compound; symmetry; method; remark; highest zone-center phonon [cm⁻¹]
Li2BaCaP2; P-3m1; DFT (r2SCAN); without LO-TO splitting; 409
ordered In0.5Al0.5P0.5As0.5; P2221; PET-OMAD-S (machine-learned potential); without LO-TO splitting; 389
Ba2OPo; P4/nmm; hybrid DFT (HSE06); without LO-TO splitting; 362
W2C (ditungsten carbide); R-3m; PET-OMAD-S (machine-learned potential); without LO-TO splitting; 727